{"formula": "surface decomposition of CH2CHNH2* to CHCHNH2* + H* on the Al termination of NiAl(100)", "xc": "optB88-vdW//rev-vdW-DF2", "remark": "not checked against measurements", "surface reaction energy ΔE, each adsorbate in its own cell [eV]": -0.27}
{"formula": "tetragonal (P42/nmc) Hf0.5Zr0.5O2 with Ti on 12.5% of the cation sites", "case": "clamped to the polar phase's (111) plane at 0% biaxial strain, in its own lowest orientation, one quasi-random Hf14Zr14Ti4O64 cell", "xc": "r2SCAN+rVV10", "remark": "this method missed its lab check; the tetragonal cell is distorted, and is tetragonal only on average", "energy relative to the polar orthorhombic Pca2_1 film [meV per formula unit]": 24.8}
{"formula": "interstitial N at the coincidence interface of Si-terminated CoSi2(111) with bcc Ta(110)", "case": "one impurity atom per 1.22 nm², near-coincidence match of 5:8 surface cells, in-plane rotation 24.7°, misfit accommodated by straining the tantalum 0.5% and -1.5%", "xc": "RPBE", "remark": "not checked against measurements; an idealized interface, with no sites tried inside the Ta", "segregation energy from its most stable form, which pushes one Co off its site into an interstice, in bulk CoSi2 (negative if bound) (most stable site) [eV]": -3.38}
{"formula": "Co substituting for Si at the Σ5 (210)[001] symmetric tilt grain boundary in fluorite NiSi2", "case": "one solute per 1.30 nm² of boundary area", "xc": "PBEsol", "remark": "not checked against measurements", "impurity segregation energy at the most favourable site with respect to a substitutional lattice site in bulk NiSi2 (negative = exothermic) [eV]": -0.47}
{"formula": "melt-quenched amorphous InGaZnO4 (quench rate 3 K/ps)", "case": "In atom (bonded to 6 O at 2.09 to 2.33 Å), defect-free, melt-quenched sample 6", "xc": "r2SCAN with semicore states", "remark": "such values missed their lab check, which had only other elements; a learned potential made the glass", "¹¹⁵In NMR quadrupolar coupling parameter C_Q [MHz]": 227}
{"formula": "zinc-blende gallium monoarsenide", "case": "interstitial Ir atom, charge +2, spin 1/2, about Cs symmetry, nucleus: As with 1 Ir at 2.44 Å and 3 Ga at 2.48 Å, 2.44 Å from the atom with the most spin", "xc": "HSE06", "remark": "the isotropic part lacks core polarization; in a test radical the isotropic part was over 25% off the all-electron value", "A_iso(⁷⁵As) [MHz]": 128, "⁷⁵As anisotropic hyperfine constant b (A∥ = a + 2b) [MHz]": 41.8}
{"formula": "lutetium- and tantalum-doped TiO2 anatase (1 Lu and 1 Ta in place of titanium in 16 formula units)", "case": "minimum-energy configuration among those sampled, fully optimized, Pm symmetry, axes as in undistorted anatase, ordered a ≤ b", "xc": "PBEsol on r2SCAN+rVV10 geometries", "remark": "not checked against measurements", "average Born effective charge of Ti along the a axis [e]": 6.43, "mean Ti BEC along b [e]": 6.49, "mean Born effective charge Z*cc of Ti [e]": 5.55, "average Born effective charge of Lu along the a axis [e]": 4.31, "mean Lu BEC along b [e]": 4.20, "mean Born effective charge Z*cc of Lu [e]": 4.20}
{"formula": "a-GaZnO (Ga:Zn = 1:2)", "case": "Ga atom (bonded to 4 O; to 5 O without the defect; 3.56 Å from the defect) at an O vacancy (charge +2; the missing O was bonded to 1 Ga and 2 Zn; nearest metals Zn at 1.8 Å, Ga at 1.9 Å, Zn at 2.2 Å, Ga at 3.1 Å and Zn at 3.4 Å)", "xc": "r2SCAN", "remark": "such values missed their lab check; a learned potential made the glass; includes a lasting rearrangement of the glass", "⁷¹Ga quadrupolar coupling constant C_Q [MHz]": -12.9, "asymmetry ηQ of the quadrupole coupling tensor": 0.50}
{"formula": "GaN(0001) with 0.75 ML OH and 0.25 ML H2O together capping every top Ga atom", "case": "surface O atom (bonded to Ga, and to Si of the adsorbate; level with the adsorbate-free surface's top heavy atom) beside the adsorbed product of the step O-H* + Si2Cl6 → O-Si(SiCl3)Cl2* + HCl (SiCl3 = trichlorosilyl), 0.95 nm⁻² coverage", "xc": "r2SCAN on r2SCAN+rVV10 geometries", "remark": "the slab has an unscreened polarization field; the surface is metastable, as it has a lower form; the product may have lower forms", "ground-state Bader charge of O [e]": -1.50, "q_Bader(O) with the core hole (hole charge included) [e]": -0.86}
{"formula": "diamond (carbon)", "case": "substitutional Fe, charge +1, spin 1/2, about D2d symmetry, nucleus: C with 4 C at 1.54 Å, 3.56 Å from the atom with the most spin, mean of 2 alike", "xc": "PBEsol on HSE06 geometries", "remark": "not a gapped ground state in this method", "isotropic ¹³C hyperfine coupling constant [MHz]": -0.01, "b(¹³C) (where A∥ = a + 2b) [MHz]": 0.52, "net spin within the atom's Voronoi cell [electrons]": 0.002}
{"formula": "(0001) surface of β-Si3N4 bearing 6.0 NH2 and 6.0 NH per square nanometer", "case": "band of the antisymmetric Si-O stretch of O bonded to C and Si (mixed with the skeletal bend at Si bonded to C, N and two O; one mode per cell) at the reacting site after the step N-H* + Si(nPr)(OMe)3 → N-Si(nPr)(OMe)2* + MeOH, slab model with a cell area of 1.5 nm²", "xc": "r2SCAN+rVV10", "remark": "such values missed their lab check in r2SCAN+rVV10; the product may have lower forms", "vibrational frequency in the harmonic approximation [cm⁻¹]": 825}
{"formula": "TaN/o-Hf0.5Zr0.5O2/TaN stack in short circuit ((001)-oriented Pca2_1 film, Ta-terminated (111) electrodes)", "case": "8 cation planes thick, ordered alloy, rock-salt TaN strained to fit the film, abrupt single-domain model, polarization counted from cubic fluorite, with 1 O added for each outermost cation at its top interface", "xc": "r2SCAN+rVV10", "remark": "not checked against measurements; an electrode reconstructed; such voltages were far off in lab checks, mostly with the wrong sign", "built-in potential Vbi (n-type Schottky barrier at the top electrode minus that at the bottom, at D = 0) [V]": -0.58}